Within PET-MAD-S 1.6 (machine-learned potential), monoclinic In3Mg3SiGe (space group Pm) (1 + 1 superlattice) is found to have a K0 of 35 GPa. Within PBE+D3(BJ), hexagonal MoWSe2S2 (space group P-6m2) (2 + 2 superlattice) is found to have a K0 of 61 GPa. trigonal Mo2CrVN4 (space group P-3m1) (1 + 1 superlattice) was studied in MACE-MPA-0 (machine-learned potential), where its K0 equals 384 GPa. tetragonal RuNiSi4 (space group P4/mmm) (1 + 1 superlattice) was studied in PET-OMat-S (machine-learned potential), where its K0 equals 152 GPa. Within MACE-MPA-0 (machine-learned potential), Fe2PdPtNi4 (space group Pmm2) (1 + 1 superlattice) is found to have a K0 of 200 GPa. Within PET-OMat-S (machine-learned potential), hexagonal NbTa2C3 (space group P-62m) is found to have a K0 of 272 GPa. triclinic Ge2SnSiO8 (space group P1) (1 + 1 superlattice) was studied in MACE-MPA-0+D3(BJ) (machine-learned potential), where its K0 equals 17 GPa. Within SevenNet-l3i5 (machine-learned potential), rhombohedral NbTaNaKO6 (space group R3) (1 + 1 superlattice) is found to have a K0 of 137 GPa. Within MACE-MPA-0 (machine-learned potential), triclinic CuCoAs2P2 (space group P1) (4 + 4 superlattice) (remark: doubtful: it relaxed to a cell whose proportions differ from the given one's by over 8%) is found to have a K0 of 91 GPa. Within EAM (force field), CoPdNi (space group P3m1) is found to have a K0 of 160 GPa. 1T-SnSSe was studied in r²SCAN+D3(BJ), where its K0 equals 34 GPa. orthorhombic SnTiO4 (space group Cmmm) (1 + 1 superlattice) was studied in RPBE, where its K0 equals 174 GPa. Within DFT-PBE, tetragonal KRbCl2 (space group P4/mmm) (3 + 3 superlattice) is found to have a K0 of 18 GPa. In the lab, K0.5Rb0.5Cl (alloy, rock salt, Fm-3m) shows a bulk modulus of 16.9 GPa (300 K, adiabatic, from single-crystal constants, resonance). tetragonal Al8SrBa (space group P4/nmm) (2 + 2 superlattice) was studied in PET-OMAD-S (machine-learned potential), where its K0 equals 51 GPa. Within SevenNet-l3i5 (machine-learned potential), tetragonal SnAgPdNi (space group P4/mmm) (2 + 2 superlattice) (remark: doubtful: it relaxed to a cell whose proportions differ from the given one's by over 8%) is found to have a K0 of 130 GPa. monoclinic PdNiGeSi (space group Pm) (1 + 1 superlattice) was studied in PET-OMat-S (machine-learned potential), where its K0 equals 138 GPa. rhombohedral NiCoCrTiSb2 (space group R3m) (1 + 1 superlattice) was studied in SevenNet-l3i5 (machine-learned potential), where its K0 equals 119 GPa. Within DFT-PBEsol, zinc-blende gallium arsenide (space group F-43m) is found to have a K0 of 68 GPa. When it is measured, the bulk modulus is 75 GPa (cubic). Within DFT (LDA), hexagonal tungsten sulfoselenide (space group P-6m2) (2 + 2 superlattice) is found to have a K0 of 60 GPa. orthorhombic FeCrTe2 (space group Pmmn) (2 + 2 superlattice) was studied in SevenNet-l3i5 (machine-learned potential), where its K0 equals 64 GPa. CuAgAl2Se4 (space group Pc) (2 + 2 superlattice) was studied in PET-MAD-S 1.6 (machine-learned potential), where its K0 equals 60 GPa. Within PET-OMat-S (machine-learned potential), HfGeSi4C6 (space group P3m1) (1 + 1 superlattice) is found to have a K0 of 180 GPa. tetragonal RhPdCu6N2 (space group P4/mmm) (1 + 1 superlattice) was studied in MACE-MPA-0 (machine-learned potential), where its K0 equals 150 GPa. Within PET-MAD-S 1.6 (machine-learned potential), trigonal BiCd4AsCl2 (space group P3m1) (1 + 1 superlattice) is found to have a K0 of 28 GPa. tetragonal tungsten disilicide was studied in DFT (LDA), where its K0 equals 239 GPa. Experimentally, WSi2 (I4/mmm) has a bulk modulus of 222 GPa. monoclinic MoWTiHfSi4 (space group Pm) (2 + 2 superlattice) was studied in PET-MAD-S 1.6 (machine-learned potential) (remark: doubtful: it relaxed to a cell whose proportions differ from the given one's by over 8%), where its K0 equals 165 GPa. orthorhombic Pt2La2SiGe (space group Pmm2) (2 + 2 superlattice) was studied in PET-OMat-S (machine-learned potential), where its K0 equals 99 GPa. Within PET-OMAD-S (machine-learned potential), tetragonal Zn2AuPtY2 (space group P4mm) (1 + 1 superlattice) is found to have a K0 of 96 GPa. orthorhombic SnPbSSe (space group Pmm2) was studied in MACE-MPA-0 (machine-learned potential), where its K0 equals 41 GPa. monoclinic SnInAg2 (space group P2/m) (1 + 1 superlattice) was studied in PET-OMat-S (machine-learned potential), where its K0 equals 51 GPa. zinc-blende aluminum phosphide (space group F-43m) was studied in GFN1-xTB (tight binding), where its K0 equals 69 GPa. Experiment gives it a bulk modulus of 95 GPa. tetragonal SnTiSrBaO6 (space group P4/mmm) (2 + 2 superlattice) was studied in SevenNet-l3i5 (machine-learned potential), where its K0 equals 151 GPa.